Computed values

* unmodified GaN (10-10) surface, ordered monolayer of the carboxylic acid C3H6O2 (R-COOH → RCOO* + H*, R = ethyl, H* on a surface anion), surface density 2.43 molecules per nm², 2 in each cell: optB88-vdW on rev-vdW-DF2 geometries (remark: this kind of calculation missed its lab check; such changes were mostly too negative) change in work function on coating (the step in the vacuum level, with no band bending) -1.37 eV
* unmodified TiN (100) surface, ordered monolayer of the sulfonic acid C8H18O3S (R-SO3H → RSO3* + ½ H2, R = octyl), surface density 3.2 molecules per nm², 2 in each cell: r2SCAN+rVV10 on rev-vdW-DF2 geometries (remark: this kind of calculation missed its lab check; such changes were mostly too negative) change in work function on coating 0.56 eV
* bare Ag(111), ordered monolayer of the alcohol C4H10O (R-OH → RO* + ½ H2, R = butyl), 3.97 molecules per nm², 2 per cell: optB88-vdW on rev-vdW-DF2 geometries (remark: this kind of calculation missed its lab check; such changes were mostly too negative; noisy by about 0.05 eV) change in work function on coating -0.71 eV
* bare (111)-oriented iridium surface, ordered monolayer of the phosphonic acid C6H2F5O3P (R-PO(OH)2 → RPO3H* + ½ H2, R = pentafluorophenyl), surface density 2.62 molecules per nm², 1 in each cell: rev-vdW-DF2 (remark: this kind of calculation missed its lab check; such changes were mostly too negative) change in work function on coating -0.69 eV
* bare (111)-oriented aluminum surface, ordered monolayer of the phosphonic acid C12H11O3P (R-PO(OH)2 → RPO3H* + ½ H2, R = biphenyl-4-yl), surface density 3.63 molecules per nm², 1 in each cell: r2SCAN+rVV10 on rev-vdW-DF2 geometries (remark: this kind of calculation missed its lab check; such changes were mostly too negative; a thicker slab binds a little more weakly) change in work function on coating -1.85 eV
* β-Si3N4(0001) with OH at 6.0 × 10¹⁴ cm⁻² and NH at 6.0 × 10¹⁴ cm⁻², ordered monolayer of the aminosilane C10H12F5NSi (O-H* + R-SiMe2(NMe2) → O-SiMe2R* + HNMe2, R = pentafluorophenyl), surface density 2 molecules per nm², 1 in each cell: rev-vdW-DF2 (remark: this kind of calculation missed its lab check; such changes were mostly too negative) change in work function on coating (the step in the vacuum level, with no band bending) -0.53 eV
* bare WC(0001), ending in W, ordered monolayer of the thiol C18H38S (R-SH → RS* + ½ H2, R = octadecyl), 4.55 molecules per nm², 1 per cell: rev-vdW-DF2 (remark: this kind of calculation missed its lab check; such changes were mostly too negative) change in work function on coating -2.27 eV
* bare (111)-oriented platinum surface, ordered monolayer of the thiol C12H23F3S (R-SH → RS* + ½ H2, R = 12,12,12-trifluorododecyl), surface density 3.75 molecules per nm², 1 in each cell: r2SCAN+rVV10 on rev-vdW-DF2 geometries (remark: this kind of calculation missed its lab check; such changes were mostly too negative) change in work function on coating -1.00 eV